* Al₄CN₂O (I-42m, #121): mBEEF energy of formation -1.5 eV per atom
* Sb3AsN12 (R3m): DFT-LDA (remark: doubtful: it includes the strain energy of another functional's geometry) energy of formation 0.8 eV per atom
* InAuPd (Imma, #74): PET-OMat-S (machine-learned potential) energy of formation -0.3 eV per atom
* Al₂AgCuTe₄ (Aem2, #39): DFT (PBEsol) energy of formation -0.3 eV per atom
* Sn₃Ag₂Au₄ (C2/m, #12): hybrid DFT (HSE06) energy of formation -0.1 eV per atom
* Au₅Mn (C2/m, #12): PET-OMat-S (machine-learned potential) energy of formation -0.1 eV per atom
* C₅H₅NS₃ (P-1, #2): LAK (remark: doubtful: it includes the strain energy of another functional's geometry) energy of formation 0.0 eV per atom
* Mn₂Co₃Fe₃ (Fmmm, #69): hybrid DFT (HSE06) (remark: doubtful: it includes the strain energy of another functional's geometry) energy of formation 0.3 eV per atom
* AlGa₆N₂As₅ (Cm, #8): DFT-LDA (remark: doubtful: it includes the strain energy of another functional's geometry) energy of formation -0.4 eV per atom
* Sc₄Sr₃O₉ (R3, #146): hybrid DFT (HSE06) energy of formation -3.4 eV per atom
* γ-Y2Si2O7 (P21/c): DFT (PBEsol) energy of formation -3.3 eV per atom
* Hf₃PAs (Cmcm, #63): optB88-vdW (remark: doubtful: it includes the strain energy of another functional's geometry) energy of formation -0.8 eV per atom
* Nb2RuAg3 (P63/mmc): DFT (PBEsol) energy of formation 0.5 eV per atom
* Fe₃Se₃S (R-3m, #166): hybrid DFT (HSE06) (remark: doubtful) energy of formation -0.4 eV per atom
* cadmium indium oxide (P-42m, #111): rSCAN energy of formation -1.4 eV per atom
* C6H12AgN2O8 (P-1): vdW-DF-cx (remark: doubtful: it includes the strain energy of another functional's geometry) energy of formation -0.5 eV per atom